gamma-MnS in P63mc
functional: r2SCAN and HSE06
frequency ω of the strongest infrared-active mode: 285 1/cm
intensity of the strongest infrared line: 338 km/mol
summed IR intensity ΣI_IR: 527 km/mol
maximum polar LO phonon wavenumber: 350 1/cm

BiAuSeS in R3m
functional: r2SCAN+rVV10 and r2SCAN
frequency ω of the strongest infrared-active mode: 192 1/cm
intensity of the strongest infrared line: 479 km/mol
summed IR intensity ΣI_IR: 1100 km/mol
maximum polar LO phonon wavenumber: 383 1/cm

BaZn(BO3)F in P-6
functional: r2SCAN meta-GGA
frequency ω of the strongest infrared-active mode: 1252 1/cm
intensity of the strongest infrared line: 2645 km/mol
summed IR intensity ΣI_IR: 4106 km/mol
maximum polar LO phonon wavenumber: 1348 1/cm

MnFeV$_{4}$O$_{12}$ in C2
functional: r2SCAN+U and HSE06
frequency ω of the strongest infrared-active mode: 666 1/cm
intensity of the strongest infrared line: 9334 km/mol
summed IR intensity ΣI_IR: 19575 km/mol
maximum polar LO phonon wavenumber: 1013 1/cm

calcium hexaborate in P2$_{1}$/c
functional: r2SCAN meta-GGA
frequency ω of the strongest infrared-active mode: 1357 1/cm
intensity of the strongest infrared line: 1979 km/mol
summed IR intensity ΣI_IR: 15721 km/mol
maximum polar LO phonon wavenumber: 1520 1/cm

BaTiV$_{2}$O$_{8}$ in C2/m
functional: r2SCAN meta-GGA
frequency ω of the strongest infrared-active mode: 699 1/cm
intensity of the strongest infrared line: 3818 km/mol
summed IR intensity ΣI_IR: 18945 km/mol
maximum polar LO phonon wavenumber: 987 1/cm

BaCaZnSb2 in Cmc21
functional: r2SCAN+rVV10 and r2SCAN
frequency ω of the strongest infrared-active mode: 156 1/cm
intensity of the strongest infrared line: 265 km/mol
summed IR intensity ΣI_IR: 1111 km/mol
maximum polar LO phonon wavenumber: 233 1/cm

Cu3Nb2O8 in P-1
functional: r2SCAN and HSE06
frequency ω of the strongest infrared-active mode: 601 1/cm
intensity of the strongest infrared line: 2651 km/mol
summed IR intensity ΣI_IR: 11329 km/mol
maximum polar LO phonon wavenumber: 911 1/cm

half-Heusler TiIrAs
functional: r2SCAN meta-GGA
frequency ω of the strongest infrared-active mode: 257 1/cm
intensity of the strongest infrared line: 747 km/mol
summed IR intensity ΣI_IR: 1180 km/mol
maximum polar LO phonon wavenumber: 290 1/cm

PbC2O4 in P-1
functional: r2SCAN+rVV10 and r2SCAN
frequency ω of the strongest infrared-active mode: 1605 1/cm
intensity of the strongest infrared line: 2004 km/mol
summed IR intensity ΣI_IR: 4764 km/mol
maximum polar LO phonon wavenumber: 1703 1/cm

MgNi$_{2}$O$_{4}$ in I4$_{1}$/a
functional: PBEsol+U
frequency ω of the strongest infrared-active mode: 552 1/cm
intensity of the strongest infrared line: 792 km/mol
summed IR intensity ΣI_IR: 3125 km/mol
maximum polar LO phonon wavenumber: 670 1/cm

InVTe$_{2}$O$_{8}$ in P2$_{1}$/c
functional: r2SCAN+rVV10 and r2SCAN
frequency ω of the strongest infrared-active mode: 677 1/cm
intensity of the strongest infrared line: 1142 km/mol
summed IR intensity ΣI_IR: 11448 km/mol
maximum polar LO phonon wavenumber: 992 1/cm

YTiSbO6 in P312
functional: r2SCAN meta-GGA
frequency ω of the strongest infrared-active mode: 294 1/cm
intensity of the strongest infrared line: 2765 km/mol
summed IR intensity ΣI_IR: 9882 km/mol
maximum polar LO phonon wavenumber: 731 1/cm

Ba$_{3}$BiO$_{3}$Cl$_{3}$ in Pnma
functional: r2SCAN+rVV10 and r2SCAN
frequency ω of the strongest infrared-active mode: 501 1/cm
intensity of the strongest infrared line: 747 km/mol
summed IR intensity ΣI_IR: 3921 km/mol
maximum polar LO phonon wavenumber: 616 1/cm

Al2SbAs in I-42d
functional: r2SCAN+rVV10 and r2SCAN
frequency ω of the strongest infrared-active mode: 342 1/cm
intensity of the strongest infrared line: 695 km/mol
summed IR intensity ΣI_IR: 1176 km/mol
maximum polar LO phonon wavenumber: 371 1/cm

Hf$_{2}$(PO$_{4}$)$_{2}$(SO$_{4}$) in Cc
functional: r2SCAN meta-GGA
frequency ω of the strongest infrared-active mode: 1025 1/cm
intensity of the strongest infrared line: 2616 km/mol
summed IR intensity ΣI_IR: 19491 km/mol
maximum polar LO phonon wavenumber: 1278 1/cm

Ho$_{5}$Re$_{2}$O$_{12}$ in C2/m
functional: PBEsol+U
frequency ω of the strongest infrared-active mode: 332 1/cm
intensity of the strongest infrared line: 2681 km/mol
summed IR intensity ΣI_IR: 15968 km/mol
maximum polar LO phonon wavenumber: 836 1/cm

BaGaAlS$_{4}$ in P4/nbm
functional: r2SCAN+rVV10 and r2SCAN
frequency ω of the strongest infrared-active mode: 332 1/cm
intensity of the strongest infrared line: 750 km/mol
summed IR intensity ΣI_IR: 2333 km/mol
maximum polar LO phonon wavenumber: 501 1/cm

Sr$_{3}$W$_{2}$O$_{9}$ in C2/c
functional: r2SCAN meta-GGA
frequency ω of the strongest infrared-active mode: 642 1/cm
intensity of the strongest infrared line: 2063 km/mol
summed IR intensity ΣI_IR: 14457 km/mol
maximum polar LO phonon wavenumber: 897 1/cm

potassium ozonide in I4/mcm
functional: r2SCAN and HSE06
frequency ω of the strongest infrared-active mode: 887 1/cm
intensity of the strongest infrared line: 483 km/mol
summed IR intensity ΣI_IR: 713 km/mol
maximum polar LO phonon wavenumber: 1079 1/cm

C6H6Li2O6 in C2/m
functional: r2SCAN+rVV10 and r2SCAN
frequency ω of the strongest infrared-active mode: 3514 1/cm
intensity of the strongest infrared line: 3724 km/mol
summed IR intensity ΣI_IR: 15666 km/mol
maximum polar LO phonon wavenumber: 3566 1/cm

CaCrO$_{3}$ in Pnma
functional: r2SCAN+U and PBEsol+U
frequency ω of the strongest infrared-active mode: 235 1/cm
intensity of the strongest infrared line: 2913 km/mol
summed IR intensity ΣI_IR: 9353 km/mol
maximum polar LO phonon wavenumber: 676 1/cm

CaC4O4 in I41/amd
functional: r2SCAN meta-GGA
frequency ω of the strongest infrared-active mode: 1590 1/cm
intensity of the strongest infrared line: 2374 km/mol
summed IR intensity ΣI_IR: 5535 km/mol
maximum polar LO phonon wavenumber: 1655 1/cm

Pb$_{7}$SnTe$_{8}$ in Fm$\bar{3}$m
functional: r2SCAN+rVV10 and r2SCAN
frequency ω of the strongest infrared-active mode: 17 1/cm
intensity of the strongest infrared line: 6051 km/mol
summed IR intensity ΣI_IR: 10985 km/mol
maximum polar LO phonon wavenumber: 120 1/cm